First-principles data

Calculations on potassium octafluororhenate(VI) [Pnma] with r2SCAN+rVV10 yield a compression modulus of 33 GPa.